a free-standing (112) film of 8 cation layers cut from tetragonal (P42/nmc) Hf0.5Zr0.5O2, indexed on a 3.6 × 3.6 × 5.2 Å cell, Hf and Zr in alternate planes, with 5 H2O taken up on each face per 37 Å² cell by r²SCAN+rVV10 (remark: not checked against measurements; the film left that phase as it relaxed, and what it became depends on the search) => excess energy per surface area (mean of both faces, relative to the crystal and free H2O at 0 K) -1.146 J/m², energy relative to the bulk monoclinic (P21/c) phase and free H2O at 0 K -233.1 meV per cation
unsupported 2-cation-layer (001) slab cleaved from ferroelectric o-ZrO2 (Pca21), c is the polar axis, no adsorbates, in-plane lattice allowed to relax, areas and surface polarity labels refer to the as-cut slab by HSE06 on r²SCAN+rVV10 geometries (remark: not checked against measurements; the film left that phase as it relaxed, and what it became depends on the search) => excess energy per surface area (mean of both faces, relative to the crystal) 0.610 J/m², energy relative to the bulk monoclinic (P21/c) phase 571.0 meV per cation, vacuum level at the polarization's positive face minus that at its negative face 0.00 eV
free-standing (100) slab of tetragonal (P42/nmc) HfO2 with 6 cation layers, indexed with a = 3.6 Å, b = 3.6 Å, c = 5.2 Å, no adsorbates by LDA on r²SCAN+rVV10 geometries (remark: not checked against measurements; the film left that phase as it relaxed, and what it became depends on the search) => excess energy per surface area (mean of both faces, relative to the crystal) 1.451 J/m², energy relative to the bulk monoclinic (P21/c) phase 669.4 meV per cation, magnitude of the difference between its faces' vacuum levels 0.00 eV